Calculated properties

one cadmium atom on a suspended hexagonal BN single layer with a four-atom nanopore centred on a missing N site, its three neighbours also missing / r2SCAN+rVV10 (remark: this method missed its lab check) / Eb at the lowest-energy site, relative to the free atom (positive = bound) 4.25 eV / adsorption energy at the most stable site relative to bulk Cd, negative if more stable than the bulk -2.92 eV / ΔE at the most stable site, relative to an adatom on the defect-free sheet -4.07 eV